Computed values

[r²SCAN] YZr5 [Amm2]: bare Drude plasma energy = 2.90 eV, lowest principal unscreened plasma frequency = 2.45 eV, lowest plasmon frequency = 9.33 eV, plasmonic quality factor −ε_1/ε_2 at 633 nm = 0.08, percentage of solar radiation absorbed by an opaque slab = 38 %, visible light transmittance of a 10 nm film = 17 %
[r²SCAN] BaMg2In3 [Cmcm]: bare Drude plasma energy = 3.73 eV, lowest principal unscreened plasma frequency = 3.00 eV, lowest plasmon frequency = 10.36 eV, plasmonic quality factor −ε_1/ε_2 at 633 nm = 0.38, percentage of solar radiation absorbed by an opaque slab = 34 %, visible light transmittance of a 10 nm film = 18 %